VBrCl [Cm], at 2 GPa; MACE-MPA-0+D3(BJ) (machine-learned potential) (remark: doubtful); mean atomic volume: 21.7 Å³ per atom
PbHgSTe [Pmm2]; PBEsol; mean atomic volume: 28.9 Å³ per atom